Simulation summary

formula & symmetry & functional & remark & net magnetic moment [μB/atom] \\
\hline
rhombohedral Be$_{3}$Eu$_{4}$Si$_{3}$F$_{2}$ & R3m, no. 160 & r2SCAN & the magnetic order is undecided & 2.34 \\
cubic AcAlO$_{3}$ & Pm$\bar{3}$m, no. 221 & r2SCAN & - & 0.00 \\
rhombohedral Be$_{2}$Os$_{3}$Ru$_{2}$Ti$_{3}$ & R$\bar{3}$m, no. 166 & r2SCAN & - & 0.00 \\
LaAu2 & P-62m & r2SCAN & - & 0.00 \\
rhombohedral Mn$_{3}$Y$_{3}$Te$_{8}$ & R$\bar{3}$m, no. 166 & PBE & - & 0.29 \\
triclinic Mo$_{6}$PbSe$_{6}$S$_{2}$ & P$\bar{1}$, no. 2 & r2SCAN & - & 0.00 \\
Ca2MgWO6 & I4/m & HSE06 & - & 0.00 \\
BaMgSi & P4/nmm & r2SCAN & - & 0.00 \\
AgMn2FeS4 & I-42m & r2SCAN & - & 0.62 \\
Na2Cu2Si4O11 & P-1 & PBE & - & 0.00 \\
cubic Co$_{2}$BeO$_{4}$ & Fd$\bar{3}$m, no. 227 & r²SCAN+U & - & 0.00 \\
orthorhombic MnCs$_{4}$S$_{4}$ & Immm, no. 71 & r²SCAN+rVV10 & - & 0.00 \\
CrSi2-type TaGe$_{2}$ & - & r2SCAN & - & 0.00 \\
monoclinic Ir$_{2}$YCa$_{5}$ & P2/c, no. 13 & r2SCAN & - & 0.00 \\
rhombohedral Fe$_{2}$Ni$_{3}$Te$_{2}$O$_{12}$ & R3, no. 146 & r2SCAN & - & 0.00 \\
hexagonal Ca$_{2}$LiP & P6$_{3}$/mmc, no. 194 & r2SCAN & - & 0.00 \\
tetragonal MnLi$_{2}$TeSe & P4$_{2}$mc, no. 105 & r2SCAN & - & 0.00 \\
elpasolite VNaCs$_{2}$Cl$_{6}$ & - & PBE & - & 0.20 \\
rhombohedral Ir$_{2}$P$_{3}$H$_{9}$ & R32, no. 155 & r2SCAN & - & 0.00 \\
rhombohedral Ni$_{8}$CoY$_{3}$ & R$\bar{3}$m, no. 166 & r2SCAN & the magnetic order is undecided & 0.23 \\
triclinic PtI$_{2}$O$_{6}$ & P$\bar{1}$, no. 2 & r²SCAN+D4 & - & 0.00 \\
SrFe2O4 & Cc & r2SCAN & - & 0.00 \\
hexagonal TiAsI$_{3}$Cl$_{4}$ & P6$_{3}$mc, no. 186 & r²SCAN+D4 & - & 0.00 \\
PdCl3 & P3112 & r²SCAN+rVV10 & - & 0.00 \\
Rb6SrS4 & P63mc & r2SCAN & - & 0.00 \\
orthorhombic FeCsOSe & Ima2, no. 46 & HSE06 & - & 0.00 \\
tetragonal Al$_{3}$Fe & P4$_{2}$/mnm, no. 136 & PBE & - & 0.00 \\
triclinic WBiLuO$_{6}$ & P$\bar{1}$, no. 2 & HSE06 & - & 0.00 \\
hexagonal NiSrSi & P6$_{3}$/mmc, no. 194 & r2SCAN & - & 0.00 \\
Ra2SI2 & P-3m1 & r2SCAN & - & 0.00 \\
cubic Zn$_{2}$CuSc & Fm$\bar{3}$m, no. 225 & PBE & - & 0.00 \\
1T-PtSe$_{2}$ & - & PBEsol & - & 0.00 \\